First-principles data

Calculations on N-site C (next to 3 Hf and 3 Zr) in NbZr<sub>2</sub>HfN<sub>4</sub> (R-3m) (doped with 25% carbon) with PBEsol+DMFT yield a largest lasting magnetic moment of any d shell in the paramagnetic regime of 0.080 Bohr magnetons and a max. d-shell μ<sub>inst</sub> of 1.601 Bohr magnetons.